Computed values

When the (010) surface of Al6PAs5 (space group Cm) (18.0 Å film) is calculated with PBEsol, the surface energy per unit area is 0.82 J/m^2. When the Ti₅Ni₆Al(001) surface (space group Immm) (t_film = 17.9 Å) is calculated with PBEsol, the surface energy per unit area is 2.13 J/m^2. We ran OFR2 on Zn2In3MnS8 (space group R-3m) and found that its density of states N(E) averaged over approximately E_F ± 0.4 eV is 0.145 states/eV per atom, its DOS spin polarization near E_F is 99.32 % and its largest local magnetic moment (spin contribution) is 3.823 Bohr magnetons. We ran GAM on the LaIrAs₂(112̄0) surface (space group R3̄m) (t_film = 10.2 Å) (remark: doubtful: it includes the strain energy of another functional's geometry) and found that its surface energy per unit area is 0.70 J/m^2. When Nb substituting for Te in Fr4TeO5 (space group I4) (1 in 4) is calculated with OFR2, the net spin magnetisation per cell is 1 Bohr magnetons. When a (101̄0) slab of beryllium nitride (Be₃N₂) (space group P6₃/mmc) (t_film = 4.9 Å) is calculated with r2SCAN, the electron affinity χ is 1.92 eV. When the Y₃CuO(100) surface (space group Cmcm) (t_film = 7.1 Å) is calculated with MACE-MPA-0 (machine-learned potential), the surface energy per unit area is 0.95 J/m^2. When WO3 (P21/c) is measured, the refractive index is 2.5 (single crystal, 298 K, mean of principal indices, modified Chaulnes method). When WO3 (space group R-3c) is calculated with DD-PBE0, the energy at which optical absorption first reaches 10 per micrometre is 2.528 eV, the reflectivity at 589 nm is 27.10 %, the optical constant n at 589 nm is 3.170, the extinction coefficient k at 589 nm is 0.054, the optical constant n at 193 nm is 1.051 and the extinction coefficient k at 193 nm is 1.587. We ran HISS on the ordered Sc₀.₄In₀.₆N(112̄0) surface (space group R3m) (t_film = 3.5 Å) (remark: doubtful: it includes the strain energy of another functional's geometry) and found that its surface energy per unit area is 1.45 J/m^2. When Nb substituting for Ga in chalcopyrite CuGaSe2 (space group I-42d) (1 in 10) is calculated with mTASK, the net spin magnetisation per cell is 2 Bohr magnetons and the largest local magnetic moment (spin contribution) is 1.613 Bohr magnetons. We ran BEEF-vdW on neutral antisite Ni on the Ir sublattice (NiIr) in IrNi₅ (space group P6̄2m) (Ir-rich limit, 36-atom supercell) (remark: doubtful: it includes the strain energy of another functional's geometry) and found that its formation energy E_f is -0.19 eV. When EuS₂ (space group Immm) is calculated with SOGGA, the net magnetization is 2.00 μB per atom.